Compound  Space group  Case  Theory  Remark  Result
Ag$_{8}$Al$_{3}$  C2/m  (001) surface plane, t$_{film}$ = 10.1 Å  HSE06  -  electronic density of states near the Fermi level (within about 0.2 eV) 0.242 states/eV per atom
PdNi$_{2}$B  Cmcm  (001) surface plane, t$_{film}$ = 13.3 Å  HSE06  -  electronic density of states near the Fermi level (within about 0.2 eV) 0.362 states/eV per atom
Ru$_{2}$Co  P$\bar{3}$m1  (0001) surface plane, t$_{film}$ = 12.6 Å  HSE06  -  electronic density of states near the Fermi level (within about 0.2 eV) 0.568 states/eV per atom; spin polarization around the Fermi energy -27.45 %; largest atomic spin magnetic moment 2.236 μB
Ag$_{4}$In$_{5}$  C2/m  (100) surface plane, t$_{film}$ = 5.0 Å  HSE06  -  electronic density of states near the Fermi level (within about 0.2 eV) 0.397 states/eV per atom
K2NbCl6  P-3m1  (0001) surface, 11.3 Å film  r2SCAN  -  electronic density of states near the Fermi level (within about 0.2 eV) 1.137 states/eV per atom
Hf$_{3}$Zr$_{2}$CN$_{4}$  I4/mmm  (110) surface plane, t$_{film}$ = 9.1 Å  HSE12s  -  electronic density of states near the Fermi level (within about 0.2 eV) 0.273 states/eV per atom
NiAl2  I4/mmm  (100) surface, 8.0 Å film  PBEsol  -  electronic density of states near the Fermi level (within about 0.2 eV) 0.619 states/eV per atom
La4BBrCl4  C2/m  -  MS-PBEl  -  electronic density of states near the Fermi level (within about 0.2 eV) 0.443 states/eV per atom
LaSb$_{2}$  P4/nmm  -  r2SCAN  doubtful: it relaxed to a cell whose proportions differ from the given one's by over 8%  electronic density of states near the Fermi level (within about 0.2 eV) 0.777 states/eV per atom
Mg$_{5}$TiIr$_{6}$  -  (001)-oriented film, ≈13-Å-thick layer, film plane {110} in the underlying cubic frame, outermost Mg exchanged for In  HSE12s  -  electronic density of states near the Fermi level (within about 0.2 eV) 0.338 states/eV per atom
Sc$_{3}$Pt$_{2}$Sn$_{3}$  P$\bar{6}$2m  (10$\bar{1}$0) surface plane, t$_{film}$ = 12.8 Å  PBEsol  -  electronic density of states near the Fermi level (within about 0.2 eV) 0.509 states/eV per atom
Ni2CuAl4  Amm2  -  HSE06  -  electronic density of states near the Fermi level (within about 0.2 eV) 0.251 states/eV per atom
MgLa2Y  I-4m2  (100) surface, 4.9 Å film  PBEsol  -  electronic density of states near the Fermi level (within about 0.2 eV) 1.718 states/eV per atom
MgHf$_{2}$S$_{4}$  C2/m  -  HSE12s  -  electronic density of states near the Fermi level (within about 0.2 eV) 0.312 states/eV per atom
NiZrGeAs  P4/nmm  (100) surface plane, t$_{film}$ = 3.7 Å  r2SCAN+rVV10  doubtful  electronic density of states near the Fermi level (within about 0.2 eV) 0.506 states/eV per atom
PdAu8  I4/mmm  (110) surface, 18.2 Å film  PBEsol  -  electronic density of states near the Fermi level (within about 0.2 eV) 0.323 states/eV per atom